Simulation summary

cubic perovskite rubidium zinc fluoride [Pm-3m, cubic]
functional: PBEsol
density: 4.987 g/cm3
mean nearest-neighbor separation: 2.223 Å
lattice parameter a: 4.106 Å
mean distance between the zinc site and the 6 closest atoms: 2.053 Å
measured: a = 4.11 Å (cubic perovskite, low-temperature phase)

B1 zirconium nitride, biaxially strained by -1.5% in the (001) plane
functional: PBEsol
density: 7.581 g/cm3
mean nearest-neighbor separation: 2.243 Å
minimum first-shell coordination distance d_min of Zr: 2.243 Å
longest Zr–X distance (X = first-shell neighbor): 2.291 Å
strain perpendicular to the (001) plane: 0.594 %
measured: unstrained ZrN (rocksalt, Fm-3m): density 7.3 g/cm³ (X-ray density)

orthorhombic platinum molybdenum sulfide (PtMoS₄) [Imma, orthorhombic]
functional: PBEsol
density: 5.947 g/cm3
mean nearest-neighbor separation: 2.396 Å
lattice parameter a: 6.456 Å
unit-cell edge length b: 7.197 Å
lattice parameter c: 10.08 Å
mean distance between the platinum site and the 6 closest atoms: 2.395 Å

GaAlN2 [P3m1]
functional: LDA
density: 4.842 g/cm3
mean nearest-neighbor separation: 1.896 Å

tetragonal copper cadmium zinc oxide (Cu₂CdZnO₄) [P4/mmm, tetragonal]
functional: PBEsol
density: 7.389 g/cm3
mean nearest-neighbor separation: 2.179 Å
lattice parameter a: 4.357 Å
lattice parameter c: 4.366 Å
mean distance between the copper site and the 6 closest atoms: 2.180 Å

orthorhombic lanthanum cadmium germanide (La₂CdGe) [Amm2, orthorhombic]
functional: PBE
density: 6.494 g/cm3
mean nearest-neighbor separation: 3.035 Å
lattice parameter a: 4.427 Å
unit-cell edge length b: 4.551 Å
lattice parameter c: 11.75 Å
mean distance between the germanium site and the 9 closest atoms: 3.211 Å

cubic Cs-Bi compound CsBi₂ [Fd-3m, cubic]
functional: PBEsol
density: 8.172 g/cm3
mean nearest-neighbor separation: 3.604 Å
lattice parameter a: 9.639 Å
mean distance between the cesium site and the 16 closest atoms: 4.040 Å
measured: a = 9.746 Å (C15)

tetragonal lead copper oxide (PbCuO₂) [P4/mmm, tetragonal]
functional: LDA
density: 9.692 g/cm3
mean nearest-neighbor separation: 2.103 Å
lattice parameter a: 3.878 Å
lattice parameter c: 3.449 Å
mean distance between the lead site and the 8 closest atoms: 2.595 Å

orthorhombic magnesium germanium arsenide [Pna2₁, orthorhombic]
functional: PBEsol
density: 4.144 g/cm3
mean nearest-neighbor separation: 2.470 Å
lattice parameter a: 7.014 Å
unit-cell edge length b: 8.385 Å
lattice parameter c: 6.726 Å
mean distance between the arsenic site and the 4 closest atoms: 2.527 Å

orthorhombic barium strontium zirconium oxide (BaSrZr₂O₆) [Imm2, orthorhombic]
functional: PBEsol
density: 5.897 g/cm3
mean nearest-neighbor separation: 2.190 Å
lattice parameter a: 5.858 Å
unit-cell edge length b: 8.236 Å
lattice parameter c: 5.876 Å
mean distance between the zirconium site and the 6 closest atoms: 2.095 Å

tetragonal neodymium palladium arsenide (NdPd₂As₂) [I4/mmm, tetragonal]
functional: PBE
density: 8.607 g/cm3
mean nearest-neighbor separation: 2.691 Å
lattice parameter a: 4.308 Å
lattice parameter c: 10.54 Å
mean distance between the neodymium site and the 16 closest atoms: 3.350 Å

normal spinel magnesium aluminate, biaxially strained by -1.5% in the (001) plane
functional: PBEsol
density: 3.597 g/cm3
mean nearest-neighbor separation: 1.911 Å
minimum first-shell coordination distance d_min of Al: 1.907 Å
longest Al–X distance (X = first-shell neighbor): 1.934 Å
strain perpendicular to the (001) plane: 1.702 %
measured: unstrained MgAl2O4 (spinel, Fd-3m): density 3.58 g/cm³ (transparent ceramic)